1. Y4RuNi3 (P4/mmm), neutral Ni vacancy (site 1 of 2), 32-atom cell: r2SCAN average outward displacement of the defect's nearest neighbors 0.008 Å, maximum host-atom displacement 0.067 Å
2. NbTe5 (Cmcm), neutral Te vacancy (6-fold site), 36-atom cell: r2SCAN+D3(BJ) average outward displacement of the defect's nearest neighbors -0.186 Å, maximum host-atom displacement 0.486 Å
3. SbBrCl3 (#1), neutral vacancy on the bromine sublattice (site 1 of 2), calculated in a cell of 30 atoms: r2SCAN+D3(BJ) average outward displacement of the defect's nearest neighbors 0.266 Å, maximum host-atom displacement 0.676 Å
4. Ba2Ru3O10 (#2), neutral vacancy on the oxygen sublattice (site 2 of 4), calculated in a cell of 30 atoms: r2SCAN average outward displacement of the defect's nearest neighbors 0.399 Å, maximum host-atom displacement 0.400 Å
5. Zr2Sb (#139), neutral vacancy on the zirconium sublattice (8-fold site), calculated in a cell of 30 atoms: r2SCAN average outward displacement of the defect's nearest neighbors -0.122 Å, maximum host-atom displacement 0.246 Å
6. Pd3Sn (#139), neutral vacancy on the tin sublattice, calculated in a cell of 32 atoms: r2SCAN average outward displacement of the defect's nearest neighbors -0.039 Å, maximum host-atom displacement 0.065 Å
7. LaGaSe2 (#31), neutral vacancy on the lanthanum sublattice, calculated in a cell of 32 atoms: r2SCAN average outward displacement of the defect's nearest neighbors -0.033 Å, maximum host-atom displacement 0.728 Å
8. Y3Zn9Al2 (#12), neutral vacancy on the yttrium sublattice (17-fold site), calculated in a cell of 28 atoms: r2SCAN average outward displacement of the defect's nearest neighbors -0.025 Å, maximum host-atom displacement 0.095 Å
9. Ba3Ta2O7 (I4/mmm), neutral O vacancy (site 3 of 3), 24-atom cell: r2SCAN average outward displacement of the defect's nearest neighbors -0.073 Å, maximum host-atom displacement 0.139 Å
10. Ca2IrCuN (P4/mmm), neutral Ir vacancy, 30-atom cell: r2SCAN average outward displacement of the defect's nearest neighbors 0.011 Å, maximum host-atom displacement 0.025 Å
11. TiSi2C3 (#8), neutral vacancy on the silicon sublattice (site 2 of 4), calculated in a cell of 48 atoms: HSE06 average outward displacement of the defect's nearest neighbors -0.819 Å, maximum host-atom displacement 2.402 Å
12. NiIn2GeO6 (#146), neutral germanium antisite on the nickel site, calculated in a cell of 40 atoms: HSE06 average outward displacement of the defect's nearest neighbors 0.104 Å, maximum host-atom displacement 0.187 Å
13. ordered Ge0.5625Si0.4375 (#160), neutral vacancy on the germanium sublattice (site 6 of 9), calculated in a cell of 48 atoms: r2SCAN average outward displacement of the defect's nearest neighbors -0.608 Å, maximum host-atom displacement 2.294 Å
14. Ti5InGa2 (#140), neutral indium antisite on the titanium site (11-fold site), calculated in a cell of 32 atoms: r2SCAN average outward displacement of the defect's nearest neighbors 0.066 Å, maximum host-atom displacement 0.343 Å
15. InGa4AsSb4 (Cm), neutral As-on-Ga antisite (site 4 of 4), 30-atom cell: r2SCAN average outward displacement of the defect's nearest neighbors 0.103 Å, maximum host-atom displacement 0.206 Å
16. Zr5Ru6Al (#71), neutral vacancy on the zirconium sublattice (site 3 of 3), calculated in a cell of 24 atoms: r2SCAN average outward displacement of the defect's nearest neighbors 0.083 Å, maximum host-atom displacement 0.145 Å
17. In3Ga3P4As2 (#25), neutral vacancy on the indium sublattice (next to 2 As and 2 P), calculated in a cell of 24 atoms: r2SCAN average outward displacement of the defect's nearest neighbors -0.766 Å, maximum host-atom displacement 2.476 Å
18. PbCdSn2Te4 (P2/m), neutral Cd vacancy, 32-atom cell: r2SCAN average outward displacement of the defect's nearest neighbors 0.082 Å, maximum host-atom displacement 0.237 Å
19. WMo2S6 (#8), neutral sulfur antisite on the molybdenum site, calculated in a cell of 36 atoms: r2SCAN+D3(BJ) average outward displacement of the defect's nearest neighbors 0.055 Å, maximum host-atom displacement 0.086 Å
20. Y2Pt3AlSi4 (#115), neutral platinum antisite on the yttrium site, calculated in a cell of 30 atoms: r2SCAN average outward displacement of the defect's nearest neighbors 0.003 Å, maximum host-atom displacement 0.166 Å
21. MgScCo4B4 (#123), neutral boron antisite on the cobalt site, calculated in a cell of 40 atoms: r2SCAN average outward displacement of the defect's nearest neighbors -0.025 Å, maximum host-atom displacement 0.075 Å
22. Ca4Au5In (#123), neutral gold antisite on the calcium site (14-fold site), calculated in a cell of 40 atoms: r2SCAN average outward displacement of the defect's nearest neighbors -0.069 Å, maximum host-atom displacement 0.139 Å
23. MgB2F8 (#12), neutral vacancy on the boron sublattice, calculated in a cell of 33 atoms: r2SCAN+D3(BJ) average outward displacement of the defect's nearest neighbors -0.114 Å, maximum host-atom displacement 1.529 Å
24. YScGe2O7 (#5), neutral vacancy on the germanium sublattice, calculated in a cell of 33 atoms: HSE06 average outward displacement of the defect's nearest neighbors 0.218 Å, maximum host-atom displacement 0.525 Å